Simulation summary

1. bare amorphous Al2O3, recoil ejection of O from the surface, kick along the outward normal to the O atom, which has 3 O-Al bonds to the surface and lies 0.71 Å below the highest atom, 1.11 nm² cell at 0 K, one trajectory after a recoil of 12.44 eV: r2SCAN molecular dynamics (remark: a learned potential made the glass) rise of the O (at 50.77 fs) 3.51 Å, rise of the O (at 64.24 fs) 4.06 Å
2. Pt atom at an interstitial site inside a suspended 2H-MoTe2 monolayer: rev-vdW-DF2 (remark: not checked against measurements) formation energy when neutral (from fcc Pt) 1.95 eV